With LDA, we obtain for the (110) surface plane of monoclinic AsN<sub>2</sub>S<sub>2</sub>Y<sub>6</sub> (C2/m) (5.3 Å thick layer) an average DOS within approximately ±0.2 eV of the Fermi level of 0.922 states/eV per atom. Calculations on the (110) surface plane of cubic CuHfIrSc (F-43m) (11.4 Å thick layer) with HSE yield an average DOS within approximately ±0.2 eV of the Fermi level of 0.533 states/eV per atom. With HSE12s, we obtain for a (10-10) film of Co<sub>5</sub>Fe<sub>6</sub>Ni (~10 Å thick ({211} of the parent cubic lattice)) an average DOS within approximately ±0.2 eV of the Fermi level of 0.137 states/eV per atom, an electron spin polarization in an energy window around E<sub>F</sub> of 48.23 % and a maximum site-projected spin moment of 3.580 μB. With HSE, we obtain for a (010) film of GaNi<sub>2</sub>P (thickness ≈ 8 Å, indices referred to the ordered cell, As substituted for the outermost P) an average DOS within approximately ±0.2 eV of the Fermi level of 0.366 states/eV per atom. With GGA-PBEsol, we obtain for the (10-11) surface plane of rhombohedral Au<sub>2</sub>Pd (R-3m) (3.7 Å thick layer) an average DOS within approximately ±0.2 eV of the Fermi level of 0.709 states/eV per atom. With r²SCAN, we obtain for the (100) surface plane of tetragonal OV (P4/nmm) (7.0 Å thick layer) an average DOS within approximately ±0.2 eV of the Fermi level of 0.690 states/eV per atom. With HSEsol, we obtain for the (110) surface plane of tetragonal CoNi<sub>2</sub>Pt (P4mm) (5.5 Å thick layer) an average DOS within approximately ±0.2 eV of the Fermi level of 0.318 states/eV per atom, an electron spin polarization in an energy window around E<sub>F</sub> of -20.43 % and a maximum site-projected spin moment of 2.396 μB. Calculations on the (0001) surface plane of hcp Ca (9.6 Å thick layer) with r²SCAN (remark: doubtful) yield an average DOS within approximately ±0.2 eV of the Fermi level of 1.431 states/eV per atom. With GGA-PBEsol, we obtain for the (100) surface plane of monoclinic AuV (P2<sub>1</sub>/m) (8.2 Å thick layer) an average DOS within approximately ±0.2 eV of the Fermi level of 0.764 states/eV per atom. With MS-PBEl, we obtain for tetragonal Mo<sub>6</sub>Ta (I4/mmm) an average DOS within approximately ±0.2 eV of the Fermi level of 0.473 states/eV per atom. Calculations on the (001) surface plane of monoclinic AlInPSb (P2<sub>1</sub>/m) (9.7 Å thick layer) with GGA-PBEsol yield an average DOS within approximately ±0.2 eV of the Fermi level of 0.444 states/eV per atom. With r2SCAN+SOC, we obtain for the (010) surface plane of orthorhombic MoN<sub>2</sub>Zr (Pnma) (7.6 Å thick layer) an average DOS within approximately ±0.2 eV of the Fermi level of 0.398 states/eV per atom. Calculations on the (0001) surface plane of trigonal IrMg<sub>6</sub>Pd<sub>2</sub> (P-3m1) (8.5 Å thick layer) with SCAN+rVV10 (remark: doubtful) yield an average DOS within approximately ±0.2 eV of the Fermi level of 0.380 states/eV per atom. With HSE, we obtain for the (010) surface of ScZnSn (Pnma) (8.6 Å film) an average DOS within approximately ±0.2 eV of the Fermi level of 0.438 states/eV per atom. With GGA-PBEsol, we obtain for the (100) surface of YPd2Si2 (I4/mmm) (12.3 Å film) an average DOS within approximately ±0.2 eV of the Fermi level of 0.611 states/eV per atom. Calculations on the (001) surface plane of orthorhombic CoSi<sub>2</sub>Zr<sub>3</sub> (Pnma) (10.3 Å thick layer) with HSE yield an average DOS within approximately ±0.2 eV of the Fermi level of 0.557 states/eV per atom.